DFT results

* InAs (indium arsenide), hydrogen replacing arsenic, net charge +2, off-centre H in the optimised geometry, akin to an interstitial with an adjacent vacancy: DFT (r2SCAN) H displacement from the ideal lattice site 1.03 angstrom
* zinc-blende AlP [F-43m], H on P's site, charge +2, H relaxed off the site: DFT (r2SCAN) H displacement from the ideal lattice site 0.85 angstrom
* AlAs (aluminum arsenide), hydrogen replacing arsenic, net charge +2, off-centre H in the optimised geometry: DFT (r2SCAN) H displacement from the ideal lattice site 0.96 angstrom